First-principles data

a-InGaZnO4, Ga atom (bonded to 4 O; 3.82 Å from the defect) at an O vacancy holding one H (charge -1; as H on metal; the missing O was bonded to 3 In and 1 Ga; nearest metals In at 2.1 Å, In at 2.3 Å, Ga at 2.4 Å, In at 2.6 Å and Ga at 3.7 Å) by HSE06 on r2SCAN geometries (remark: such values missed their lab check; a learned potential made the glass; metals trap two of the electrons, and in HSE06 such forms are almost never as stable as charge +1) -> ⁷¹Ga QCC (C_Q) -17.5 MHz